Computed values

- TaNi3 (space group Pmmn), at 300 K: r2SCAN meta-GGA 50% thermal conductivity accumulation frequency 85 cm^-1, 90% thermal conductivity accumulation frequency 198 cm^-1
- alpha-MgH2 (space group P42/mnm), at 300 K: r2SCAN meta-GGA 50% thermal conductivity accumulation frequency 148 cm^-1, 90% thermal conductivity accumulation frequency 320 cm^-1